r2SCAN gives FeIn<sub>2</sub>Si [No. 136] an E<sub>form</sub> of 0.16 eV atom⁻¹.
r2SCAN+rVV10 gives Pd<sub>5</sub>As<sub>3</sub> [No. 5] a cell volume per atom of 16.2 Å3/atom.